Computed values

optB88-vdW//rev-vdW-DF2 gives the reaction AlHI2* → AlI2* + H* on Al/Rh-terminated RhAl(110) (remark: this method puts whole depositions too far uphill; a bond is so stretched that an adsorbate may be little more than its pieces; a pose with a barely broken bond is lower) a reaction energy with each species adsorbed separately of -0.06 eV. rev-vdW-DF2 gives CH2CHCCH_ads → CH2CHCC_ads + H_ads on aluminum-terminated Al3Ta(110) (remark: not checked against measurements) a reaction energy with each species adsorbed separately of 0.33 eV. r2SCAN+rVV10//rev-vdW-DF2 predicts that the surface reaction CH3C(CH)C(CH3)CHO_ads → CH3C(C)C(CH3)CHO_ads + H_ads on single-crystal Ru(10-15) (remark: not checked against measurements) has a reaction energy with each species adsorbed separately of -0.74 eV. optB88-vdW//r2SCAN+rVV10 gives the reaction O-H* + HfCl4 → O-HfCl3* + HCl on amorphous SiO2 surface bearing 4.1 OH groups per nm² (1.45 nm² surface unit cell) (remark: not checked against measurements; one patch of a glass that a learned potential made; the slab has a lower form) an energy of the adsorbed products relative to the separated reactants of -1.08 eV, an overall reaction energy, separated reactants to separated products of -0.59 eV and a product desorption energy of 0.49 eV. RPBE//rev-vdW-DF2 predicts that CHCCCHCHC* dissociation into CHCHCCCH* and C* on the Ni/Si-terminated NiSi(111) surface (remark: not checked against measurements; the surface itself rearranges) has a reaction energy with each species adsorbed separately of -0.05 eV. RPBE//rev-vdW-DF2 gives the decomposition of surface-bound H2 to 2 surface-bound hydrogen atoms on Mo(321) already carrying 16.2 Si per nm² (1.11 nm² surface supercell) (remark: not checked against measurements) a reaction energy with each species adsorbed separately of -0.19 eV. rev-vdW-DF2//r2SCAN+rVV10 predicts that the etch step (*Si)2(*SiBr)SiBr + Br2(g) → (*Si)2SiBr2 + *SiBr2 (Br2 breaking the Si-Si dimer bond) on dimer-reconstructed Si(100)-(2×1) surface with each dimer atom capped by one Br (surface unit cell of 1.18 nm²) (remark: not checked against measurements; a ligand bridges two atoms, which the equation doesn't show) has a product energy with respect to the separated reactants of 0.16 eV. RPBE//rev-vdW-DF2 predicts that the reaction Ti(CH3CH(CH3)O)* + H* → Ti* + CH3CH(CH3)OH* on Al-terminated Al3Ti(110) (remark: this method puts whole depositions too far uphill) has a reaction energy with each species adsorbed separately of 1.57 eV.